DFT results

compound, case, method, remark, "EB(O 1s) − ⟨EB(O 1s, defect-free film)⟩ [eV]"
a-InGaZnO₄, "O atom (of a hydroxyl; neighbours Zn at 1.93 Å (which has 4 O), Ga at 1.96 Å (6 O); H at 0.992 Å; 0.99 Å from the defect) at interstitial H (charge -1; as a hydroxyl; nearest metals Zn at 2.2 Å, Ga at 2.2 Å, Ga at 2.6 Å, Zn at 2.8 Å and In at 3.1 Å)", LAK ΔSCF on r²SCAN geometries, "a learned potential made the glass; metals trap two of the electrons, and in HSE06 such forms are almost never as stable as charge +1; includes a lasting rearrangement of the glass; without the cell's charged background, about 0.2 eV higher per unit of positive charge", 0.70